Compound & Space group & Theory & Result \\
\hline
tetragonal BiLiO$_2$ & P4/nmm & r2SCAN+rVV10 & quadrupole coupling size (Bi) 846 MHz; highest NQR line (Bi) 141 MHz \\
monoclinic ordered ScHf$_{0.5}$Ti$_{0.5}$As$_2$ & P2/m & r2SCAN & quadrupole coupling size (Ti) 8.78 MHz; highest NQR line (Ti) 1.80 MHz \\
CaCu2GaSi & Imm2 & r2SCAN & quadrupole coupling size (Ga) 9.55 MHz; highest NQR line (Ga) 4.86 MHz; field gradient Vzz (Si) -1.06 ×10²¹ V/m²; field gradient's asymmetry (Si) 0.03 \\
monoclinic niobium oxydiiodide & C2 & r2SCAN+rVV10 & quadrupole coupling size (O) 1.56 MHz; highest NQR line (O) 0.467 MHz \\
La2Zn2Sn & Cmmm & r2SCAN & quadrupole coupling size (Zn) 11.1 MHz; highest NQR line (Zn) 3.02 MHz; field gradient Vzz (Sn) 5.73 ×10²¹ V/m²; field gradient's asymmetry (Sn) 0.10 \\
rhombohedral In$_2$Mg$_2$CsCl$_7$ & R32 & r2SCAN+rVV10 & quadrupole coupling size (Mg) 5.62 MHz; highest NQR line (Mg) 1.69 MHz; field gradient Vzz (In) -8.93 ×10²¹ V/m²; field gradient's asymmetry (In) 0.00; quadrupole coupling size (In) 167 MHz; highest NQR line (In) 27.8 MHz \\
monoclinic MnLaSi$_2$ & P2$_1$/m & r2SCAN & quadrupole coupling size (Mn) 32.0 MHz; highest NQR line (Mn) 9.36 MHz \\
monoclinic AlCo$_2$Sc$_8$ & C2/m & r2SCAN & quadrupole coupling size (Al) 2.99 MHz; highest NQR line (Al) 0.889 MHz \\
orthorhombic InSr$_2$GeTe$_5$ & Cmc2$_1$ & r2SCAN+rVV10 & quadrupole coupling size (Ge) 29.8 MHz; highest NQR line (Ge) 4.97 MHz \\
tetragonal FeMoNb$_2$ & P4/mmm & r2SCAN & quadrupole coupling size (Mo) 1.74 MHz; highest NQR line (Mo) 0.522 MHz; field gradient Vzz (Fe) -1.40 ×10²¹ V/m²; field gradient's asymmetry (Fe) 0.00 \\
Fr3InBi2 & Ibam & r2SCAN+rVV10 & quadrupole coupling size (Bi) 602 MHz; highest NQR line (Bi) 100 MHz \\
orthorhombic TaTi$_2$Ge$_6$ & C222 & r2SCAN & quadrupole coupling size (Ta) 269 MHz; highest NQR line (Ta) 57.1 MHz \\
tetragonal GaCoNiO$_4$ & P4$_1$22 & r2SCAN+U & quadrupole coupling size (Co) 14.9 MHz; highest NQR line (Co) 3.20 MHz; field gradient Vzz (Ga) -2.21 ×10²¹ V/m²; field gradient's asymmetry (Ga) 0.96; quadrupole coupling size (Ga) 9.13 MHz; highest NQR line (Ga) 5.22 MHz \\
tetragonal ZnPd$_2$La$_2$ & P4/mbm & r2SCAN & quadrupole coupling size (Pd) 162 MHz; highest NQR line (Pd) 46.1 MHz; field gradient Vzz (Zn) 1.93 ×10²¹ V/m²; field gradient's asymmetry (Zn) 0.00; quadrupole coupling size (Zn) 5.68 MHz; highest NQR line (Zn) 1.71 MHz \\
orthorhombic ZrNiTe$_2$ & Cmce & r2SCAN+rVV10 & quadrupole coupling size (Zr) 34.9 MHz; highest NQR line (Zr) 10.1 MHz \\
SrPdCuGa2 & P4/nmm & r2SCAN & quadrupole coupling size (Pd) 34.7 MHz; highest NQR line (Pd) 10.4 MHz; field gradient Vzz (Cu) -0.91 ×10²¹ V/m²; field gradient's asymmetry (Cu) 0.00; quadrupole coupling size (Cu) 4.85 MHz; highest NQR line (Cu) 2.43 MHz \\